At the PBEsol on r²SCAN+rVV10 geometries level, a polar orthorhombic Hf₀.₅Zr₀.₅O₂(001) thin film (space group Pca2_1) with tantalum (001) top and bottom electrodes shorted together (thickness 8 cation planes, chemically ordered alloy, bcc-Ta strained in plane to the ferroelectric, atomically sharp interfaces, monodomain, polarization with respect to the cubic fluorite phase) (remark: the same calculation in r2SCAN+rVV10 missed its lab check; includes any change in the interface's bonding) shows an electron barrier change ΔΦ_n upon polarization switching (away from the electrode minus toward it) of 0.27 eV.

According to PBEsol on r²SCAN+rVV10 geometries, a polar orthorhombic ZrO₂(111) thin film (space group Pca2_1) with silver (111) top and bottom electrodes shorted together (single-domain film of 6 cation layers, sharp interfaces, fcc Ag electrodes strained to the film lattice, P relative to cubic fluorite) (remark: the same calculation in r2SCAN+rVV10 missed its lab check; the electrode is strained by up to 6.2%; includes any change in the interface's bonding) has an electron barrier change ΔΦ_n upon polarization switching (away from the electrode minus toward it) of 0.47 eV.

According to TASK on r²SCAN+rVV10 geometries, a shorted capacitor of wurtzite Al₀.₆₇Sc₀.₃₃N (0001) on Pt(111) and under Au(111) (8 cation planes thick, ordered alloy with zigzag chains of the rarer cation, fcc Pt and fcc Au strained to fit the film, abrupt single-domain model, at the bottom electrode) (remark: the same calculation in r2SCAN+rVV10 missed its lab check; includes any change in the interface's bonding) has an electron barrier change ΔΦ_n upon polarization switching (away from the electrode minus toward it) of -0.39 eV.

According to PBEsol on r²SCAN+rVV10 geometries, a shorted capacitor of polar (Pca21) Hf0.5Zr0.5O2 (001) between Mo(110) electrodes (8 cation planes thick, ordered alloy, bcc Mo strained to fit the film, abrupt single-domain model, polarization counted from cubic fluorite, with 1/6 O removed for each outermost cation at its top interface, at the top electrode) (remark: the same calculation in r2SCAN+rVV10 missed its lab check; includes any change in the interface's bonding) has an electron barrier change ΔΦ_n upon polarization switching (away from the electrode minus toward it) of 0.00 eV.

At the r²SCAN+rVV10 level, a shorted capacitor of wurtzite Al0.67Sc0.33N (0001) between Ti-ended TiN(111) electrodes (8 cation planes thick, ordered alloy with zigzag chains of the rarer cation, rock-salt TiN strained to fit the film, abrupt single-domain model, with Mo in place of the metal of the electrode's first plane at its top interface, at the top electrode) (remark: this method missed its lab check; the electrode is strained by up to 5.6%; an electrode reconstructed; includes any change in the interface's bonding) shows an electron barrier change ΔΦ_n upon polarization switching (away from the electrode minus toward it) of -0.81 eV and an effective screening length λ_eff of -0.031 Å.

According to LDA on r²SCAN+rVV10 geometries, a short-circuited TaN(111)/Hf₀.₅Zr₀.₅O₂(001)/TaN(111) capacitor with a polar Pca2_1 film and Ta-terminated electrodes (8 cation planes thick, ordered alloy, rock-salt TaN strained to fit the film, abrupt single-domain model, polarization counted from cubic fluorite, with 1/2 O removed and 1/2 F added for each outermost cation at its top interface, at the top electrode) (remark: the same calculation in r2SCAN+rVV10 missed its lab check; an electrode reconstructed; includes any change in the interface's bonding) has an electron barrier change ΔΦ_n upon polarization switching (away from the electrode minus toward it) of -0.32 eV.

At the PBEsol on r²SCAN+rVV10 geometries level, a short-circuited ZrB₂(0001)/ZrO₂(001)/ZrB₂(0001) capacitor with a polar Pca2_1 film and B-terminated electrodes (sharp-interface monodomain model, 8 cation planes, ZrB₂ (AlB₂ prototype) strained to the film's in-plane cell, cubic fluorite reference for P) (remark: the same calculation in r2SCAN+rVV10 missed its lab check; includes any change in the interface's bonding) shows an electron barrier change ΔΦ_n upon polarization switching (away from the electrode minus toward it) of -0.47 eV.

According to spin-polarized r²SCAN+rVV10 on geometries relaxed without spin, a short-circuited TiN(111)/Hf₀.₅Zr₀.₅O₂(001)/TiN(111) capacitor with a polar Pca2_1 film and Ti-terminated electrodes (8 cation planes thick, ordered alloy, rock-salt TiN strained to fit the film, abrupt single-domain model, polarization counted from cubic fluorite, with 1/6 O added for each outermost cation at its top interface, at the top electrode) (remark: the same calculation in r2SCAN+rVV10 missed its lab check; sensitive to spin; includes any change in the interface's bonding) has an electron barrier change ΔΦ_n upon polarization switching (away from the electrode minus toward it) of 0.09 eV.